r²SCAN+rVV10 run on a free-standing (211) film of 5 cation layers cut from antipolar orthorhombic (Pbca) HfO2, indexed on a 10.0 × 5.2 × 5.0 Å cell, at -1.5% biaxial strain, bare (remark: not checked against measurements) finished: CN_eff (cation layer 1 from the surface, two-face average) = 5.8, CN_eff (cation layer 2 from the surface, two-face average) = 6.9, CN_eff (cation layer 3 from the surface, two-face average) = 6.8
r²SCAN+rVV10 run on a free-standing (101) film of 8 cation layers cut from polar orthorhombic (Pca21) ZrO2, polar axis c, with 3 × (O replaced by 2 F) on each face per 37 Å² cell (remark: not checked against measurements; it may have no barrier to the lower form; only metastable) finished: ECN of cation layer 1 from the P+ surface = 5.6, ECN of cation layer 2 from the P+ surface = 7.3, ECN of cation layer 3 from the P+ surface = 6.6, ECN of cation layer 4 from the P+ surface = 6.3, ECN of cation layer 5 from the P+ surface = 6.4, ECN of cation layer 6 from the P+ surface = 6.9
r²SCAN+rVV10 run on a free-standing (011) film of 4 cation layers cut from monoclinic (P21/c) Hf0.5Zr0.5O2, Hf and Zr in alternate planes, bare (remark: not checked against measurements) finished: CN_eff (cation layer 1 from the surface, two-face average) = 5.25, CN_eff (cation layer 2 from the surface, two-face average) = 6.45